{"compound": "Si at the Σ5 (001) twist grain boundary in bcc Mo", "system": "substituting on the most compressed Mo site, one solute atom per 0.99 nm²", "method": "r2SCAN", "remark": "this method missed its lab check", "energy of the segregated solute minus that of the solute on a substitutional site in bulk Mo [eV]": -0.56}